DFT results

A surface O atom (bonded to 2 Al, and to Al of the adsorbate; accepting an H bond from O; 0.1 Å above the adsorbate-free surface's top heavy atom) beside the adsorbed product of the step O-SiMe3* + Al2Me6 → O-Al2Me5* + SiMe4 (earlier: SiMe3(NMe2) binds at O-H and loses NMe2 as HNMe2) on hydroxylated α-Al₂O₃(0001) slab carrying 15.3 bridging OH groups per square nanometer of surface (surface coverage 0.73 nm⁻²) was studied in r2SCAN+rVV10 (remark: the product may have lower forms), where its shortest bond length O-Al equals 1.80 Å, its longest bond length O-Al equals 1.91 Å, its bond length O-Al (to the adsorbate) equals 1.77 Å and its hydrogen-bond length from H to its acceptor (accepted from O) equals 2.29 Å.